Formula  Space group  Case  Theory  Remark  Result
m-HfO2  -  Ru dopant on a Hf site, charge +2, spin 1, about C1 symmetry, nucleus: O with 1 Ru at 1.85 Å and 2 Hf at 2.25 to 2.26 Å, 1.85 Å from the atom with the most spin  r²SCAN on HSE06 geometries  -  C_Q(¹⁷O) -5.38 MHz; ∫(ρ↑ − ρ↓) dV over the atom's Voronoi cell 0.176 electrons
alpha-quartz O2Si  -  Au dopant on a Si site, charge 0, spin 1/2, about C1 symmetry, nucleus: O with 1 Si at 1.65 Å and 1 Au at 1.88 Å, with the most spin  r²SCAN on HSE06 geometries  the sign means little, as η is near 1  C_Q(¹⁷O) -7.52 MHz
corundum (Al2O3)  -  F dopant on an O site, charge 0, spin 1/2, about C2 symmetry, nucleus: O with 4 Al at 1.82 to 2.03 Å, 1.99 Å from the atom with the most spin, mean of 2 alike  r²SCAN on HSE06 geometries  this charge is never the stable one  C_Q(¹⁷O) 2.05 MHz; ∫(ρ↑ − ρ↓) dV over the atom's Voronoi cell 0.088 electrons
HfO4Zr  Pc  H interstitial neighboring an O vacancy defect, polar orthorhombic phase, Hf and Zr in alternate (001) planes, charge -2, spin 1/2, on the O site with 1 Hf and 2 Zr at a mean 2.11 Å, about C1 symmetry, nucleus: O with 2 Hf at 2.02 to 2.08 Å and 1 Zr at 2.15 Å, 3.24 Å from the atom with the most spin  r²SCAN on HSE06 geometries  -  C_Q(¹⁷O) 1.71 MHz; ∫(ρ↑ − ρ↓) dV over the atom's Voronoi cell 0.051 electrons
rutile GeO2  P42/mnm  N on O's site next to interstitial H, charge +1, spin 1/2, about Cs symmetry, nucleus: O with 3 Ge at 1.89 to 1.91 Å, 2.66 Å from the atom with the most spin, mean of 2 alike  r²SCAN on HSE06 geometries  -  C_Q(¹⁷O) 7.66 MHz; ∫(ρ↑ − ρ↓) dV over the atom's Voronoi cell 0.022 electrons
GaInO4Zn  P2/m  Fe dopant on a Ga site, Ga and Zn ordered in rows, charge +1, spin 2, about Cs symmetry, nucleus: O with 1 Fe at 1.83 Å and 2 Zn at 2.00 Å, 1.83 Å from the atom with the most spin  r²SCAN on HSE06 geometries  the sign means little, as η is near 1  C_Q(¹⁷O) -3.46 MHz
bixbyite In2O3  -  F interstitial neighboring a Ge dopant on an In site, charge +1, spin 1/2, on the In site with 6 O at a mean 2.18 Å, about C1 symmetry, nucleus: O with 1 Ge at 2.00 Å and 3 In at 2.21 to 2.28 Å, 2.38 Å from the atom with the most spin  r²SCAN on HSE06 geometries  a lower, rearranged state exists  C_Q(¹⁷O) -2.88 MHz; ∫(ρ↑ − ρ↓) dV over the atom's Voronoi cell 0.159 electrons
monoclinic O2Zr  P21/c  H interstitial neighboring a F interstitial, charge +1, spin 1/2, about C1 symmetry, nucleus: O with 1 F at 2.14 Å, 3 Zr at 2.19 to 2.23 Å and 1 O at 2.25 Å, with the most spin  r²SCAN on HSE06 geometries  -  C_Q(¹⁷O) -10.7 MHz; ∫(ρ↑ − ρ↓) dV over the atom's Voronoi cell 0.682 electrons
beta-Ga2O3  C2/m  Cu dopant on a Ga site, charge -1, spin 1/2, on the Ga site with 6 O at a mean 2.00 Å, about C1 symmetry, nucleus: O with 2 Ga at 1.80 to 1.89 Å and 1 Cu at 2.05 Å, 2.05 Å from the atom with the most spin  DD-PBE0 on HSE06 geometries  the sign means little, as η is near 1  C_Q(¹⁷O) -4.54 MHz
wurtzite OZn  P63mc  zinc–oxygen divacancy, charge +2, spin 1, about Cs symmetry, nucleus: O with 4 Zn at 1.95 to 1.98 Å, 3.04 Å from the atom with the most spin, mean of 2 alike, the lower in isotropic coupling's size of 2 such  r²SCAN on HSE06 geometries  -  C_Q(¹⁷O) -0.67 MHz; ∫(ρ↑ − ρ↓) dV over the atom's Voronoi cell 0.040 electrons
anatase (O2Ti)  -  Fe dopant on a Ti site, charge +1, spin 3/2, about D2d symmetry, nucleus: O with 1 Fe at 1.85 Å and 2 Ti at 1.98 Å, 1.85 Å from the atom with the most spin, mean of 2 alike  r²SCAN on HSE06 geometries  a lower, rearranged state exists  C_Q(¹⁷O) -4.17 MHz; ∫(ρ↑ − ρ↓) dV over the atom's Voronoi cell 0.065 electrons